With ωB97M(2) with measured sublimation enthalpies, we obtain for the reaction MoCl5(g) + 5/2 CH3CH(CH3)OH(g) → Mo(s) + 5/2 CH3C(CH3)O(g) + 5 HCl(g) (remark: the same calculation in ωB97M-V missed its lab check) a reaction enthalpy at 298 K of 0.87 eV.
With ωB97M-V with measured sublimation enthalpies, we obtain for the reaction Ru(CH2CHCH2)2(cod)(g) + 14 (CH3)2NNH2(g) → Ru(s) + 14 CH3NCH2(g) + 14 HCN(g) + 25 H2(g) (cod: 1,5-cyclooctadiene) (remark: this method missed its lab check) a reaction enthalpy at 298 K of 19.01 eV.
Calculations on the reaction Rh(CH2CHCHCH2)Cp(g) + 47/2 O3(g) → Rh(s) + 9 CO2(g) + 47/2 O2(g) + 11/2 H2O(g) with ωB97M-V with measured sublimation enthalpies (remark: this method missed its lab check) yield a reaction enthalpy at 298 K of -96.89 eV.